First-principles data

In3Ga4Sb6As [Cm]; PET-OMat-S (machine-learned potential); bulk modulus B0: 40 GPa
Pt6NiCu [I4/mmm, tetragonal]; MACE-MPA-0 (machine-learned potential); bulk modulus B0: 231 GPa
Zn4Li3Mn [P4/mmm, tetragonal]; MACE-MPA-0 (machine-learned potential); bulk modulus B0: 42 GPa
Ag4TiMg [Cmmm, orthorhombic]; HSE06 hybrid DFT; bulk modulus B0: 98 GPa
Pd7W [Fm-3m, cubic]; EAM (force field); bulk modulus B0: 167 GPa
Sr2AuGa [Amm2]; r2SCAN meta-GGA; bulk modulus B0: 35 GPa
La3MgO [Pmmm, orthorhombic]; DFT (PBEsol); bulk modulus B0: 47 GPa
GaAlIn2S4 [P1, triclinic]; PET-OMAD-S (machine-learned potential); bulk modulus B0: 24 GPa
ZnCo4Fe [C2/m, monoclinic]; MACE-MPA-0 (machine-learned potential); bulk modulus B0: 161 GPa
dititanium carbide (Ti2C) [P-3m1, trigonal]; HSE06 hybrid DFT; bulk modulus B0: 154 GPa
IrSF [P3m1, trigonal]; DFT-LDA (remark: doubtful: it relaxed to a cell whose proportions differ from the given one's by over 8%); bulk modulus B0: 86 GPa
Ir2NiCuAl4 [Amm2]; PET-OMat-S (machine-learned potential); bulk modulus B0: 178 GPa
PbSi4 [Imm2, orthorhombic], in the SnSi4 lattice; PET-OMAD-S (machine-learned potential); bulk modulus B0: 79 GPa
Fe4Pd4Co5 [I4/m]; PET-OMat-S (machine-learned potential); bulk modulus B0: 166 GPa
hcp Cu [P63/mmc]; optB88-vdW; bulk modulus B0: 152 GPa; vs experimental value: Cu (Fm-3m): bulk modulus = 140 GPa (293 K, soft)
FeMg4STe4 [I-4, tetragonal]; PET-OMat-S (machine-learned potential); bulk modulus B0: 38 GPa
La2NOCl [P3m1, trigonal], in the Ac2NOCl lattice; DFT (PBEsol); bulk modulus B0: 34 GPa
Ti2Mo5 [R-3m]; EAM (force field); bulk modulus B0: 197 GPa
zinc blende mercuric selenide [F-43m, cubic]; PET-MAD-S 1.6 (machine-learned potential); bulk modulus B0: 46 GPa; vs experimental value: bulk modulus = 48.3 GPa
In4AuPd [P4/mmm, tetragonal]; PET-OMat-S (machine-learned potential); bulk modulus B0: 56 GPa
MgY3Ga2 [P4/mmm]; DFT (PBEsol); bulk modulus B0: 60 GPa
B2 AlRe; r2SCAN meta-GGA; bulk modulus B0: 240 GPa
InFe2 [P-3m1, trigonal], in the Fe2Al lattice; PET-OMat-S (machine-learned potential); bulk modulus B0: 309 GPa
Ru6TaHf2Sc3 [Cmmm, orthorhombic]; DFT (PBEsol); bulk modulus B0: 192 GPa